formula & system & method & length of the B–N bond to the leaving group [Å] & imaginary-mode frequency ν$_{i}$ (magnitude) [cm-1] \\
\hline
the second transition state in the aqueous cleavage of the B-N bond of B(NH2)(OH)-NHB(NH2)2 (a cluster model of boron nitride) by HF & 3 further explicit waters, etchant at 1 mol/L, associative path; at this point: H transfer & B3LYP-D4/C-PCM & 1.555 & 904 \\